Crystal & Space group & Case & Theory & Remark & Lowest-formation-energy charge state in the dislocation core, E$_{F}$ at midgap [e] & Most stable charge state in the bulk with the Fermi level at mid-gap [e] & 0/-1 charge-state transition energy in the bulk crystal, away from the dislocation, referenced to the bulk valence band edge [eV] & -1/-2 charge-state transition energy in the bulk crystal, away from the dislocation, referenced to the bulk valence band edge [eV] \\
\hline
GaAs (gallium monoarsenide) & No. 216 & Ni_Ga at the As core of the 90° Shockley partial dislocation, Burgers vector 1/6⟨112⟩, line along ⟨110⟩, glide plane (111), core structure: glide set, with the double-period reconstruction, one defect per 16.0 Å of line & HSE06 on r2SCAN geometries & not checked against measurements & -2 & -1 & 0.11 & 1.26 \\